DFT results

- rhombohedral Sc₂PBi (space group R3̄m, No. 166): r2SCAN unit-cell parameter a 3.927 Å, c-axis length 20.27 Å
- orthorhombic HfZrAs₂S₂ (100) (space group Imm2, No. 44), 5.3 Å film: HSE06 (remark: doubtful) electronic density of states near the Fermi level (within about 0.2 eV) 0.320 states/eV per atom
- TiV4W (space group F-43m), Ta substituting for V, 1 in 16: r2SCAN electronic density of states near the Fermi level (within about 0.4 eV) 1.280 states/eV per atom
- V2W3N5 (space group Cm), neutral V vacancy (site 1 of 2), 30-atom cell, from the pure elements: PBEsol E_f 0.9 eV
- monoclinic La₆As₂P₃S (space group C2/m, No. 12), neutral vacancy on the As sublattice (V(As)), 36-atom cell: r2SCAN electronic density of states near the Fermi level (within about 0.4 eV) 0.346 states/eV per atom
- Cs2AgCuO4 (space group Amm2), (010) surface, 5.2 Å film: HSE06 mean nearest-neighbor separation 2.098 Å, slab thickness d between the centres of the outermost atoms 3.442 Å, minimum interatomic distance 1.816 Å
- MoNi14Ga (space group P4/mmm), neutral Ni vacancy (site 1 of 5), 32-atom cell: PBEsol+DMFT maximum dynamically screened moment of a d shell in the paramagnetic state 0.417 μ_B, instantaneous d-shell moment (maximum over sites) 1.787 μ_B
- monoclinic Cd₅ZnS₃Se₃ (space group Pm, No. 6), neutral vacancy on the Cd sublattice (V(Cd)) (site 1 of 5), 24-atom cell, from the pure elements: PET-MAD-S 1.6 (machine-learned potential) E_f 3.9 eV